Computed values

Crystal & Space group & System & Theory & Remark & Result \\
\hline
PtGaGe (110) surface & F$\bar{4}$3m & 10.5 Å film & HSE & doubtful & density of states within about 0.2 eV of the Fermi level 0.296 states/eV per atom \\
Mg4In3Ga & P4/mmm & (110) surface, 6.8 Å film & GGA-PBEsol & - & work function 4.0 eV \\
BaAuSn & Imm2 & neutral gold vacancy (V$_\text{Au}$), 24-atom cell & HSE & - & density of states within about 0.4 eV of the Fermi level 0.214 states/eV per atom \\
In$_{6}$N$_{3}$PAs$_{2}$ (10$\bar{1}$0) surface & P31m & 5.8 Å film & r²SCAN & - & ionization potential 5.2 eV \\